First-principles data

According to vdW-DF2, Hf(OEt)4 adsorbed on bare Cu(111) (intact molecule, surface coverage 0.67 nm^-2) has a min. d(Hf–Cu), adsorbate Hf to surface Cu of 3.10 angstrom.